Simulation summary

| Formula | Symmetry | System | Functional | Rough share of the projected density of states at the Fermi level (on Hf) [%] | Rough share of the projected density of states at the Fermi level (on Al) [%] |
|---|---|---|---|---|---|
| orthorhombic AlHf | Cmcm | randomly distributed substitutional Al on Hf sites, 6.2 per 100 lattice sites, or 12% of the Hf sites | r2SCAN on PBEsol geometries | 89 | 11 |